First-principles data

compound; space group; system; theory; energy of formation [eV/atom]; expt.
Sc7C5; C2/m; -; r2SCAN; -0.5; -
Al₈BC₅; No. 166; -; r2SCAN+rVV10; -0.2; -
MgZr₃N₄; No. 139; -; r2SCAN; -1.8; -
Pd₄GaSn; No. 62; -; r2SCAN; -0.6; -
HgSbAs; No. 160; -; rev-vdW-DF2; 0.1; -
Sr₂Pt₂Cu; No. 71; -; r2SCAN; -0.7; -
Ca₃ZnO₄; No. 123; -; r2SCAN; -2.7; -
Sc₅SiTe₄; No. 166; -; r2SCAN+rVV10; -1.3; -
manganese orthotitanate (Mn₂TiO₄); No. 74; -; r2SCAN+U; -2.6; Mn2TiO4 (phase not stated): formation enthalpy = -1750 kJ/mol (298 K)
MgFe₄; No. 87; -; r2SCAN; 0.2; -
BaLaMgRuO₆; No. 82; -; r2SCAN; -2.7; -
Zr₃SiO₈; No. 121; -; r2SCAN; -3.5; -
Sr₂O(CN₂); No. 166; -; rev-vdW-DF2; -1.6; -
BiZr₂O₂; No. 139; -; r2SCAN; -2.4; -
bismuth metasilicate (Bi₂SiO₅); No. 36; -; r2SCAN; -2.0; -
Sr6ScAl(BO3)6; R-3; -; r2SCANh; -3.2; -
CsNa2BN2; I4/mmm; -; r2SCAN; -0.6; -
LiLa2Sn6; Cmm2; no spin; r2SCAN; -0.6; -
BaSn₂; No. 164; -; rev-vdW-DF2; -0.7; -
Sc₅MgZn₆; No. 71; -; r2SCAN; -0.4; -
LiMgGe; No. 59; -; r2SCAN; -0.3; -
Au₂SnSeS₂; No. 36; -; HSE06+D3; -0.2; -
C14 TiZn₂; No. 194; -; r2SCAN; -0.3; -
AgMg₂InSe₄; No. 8; -; r2SCAN; -1.0; -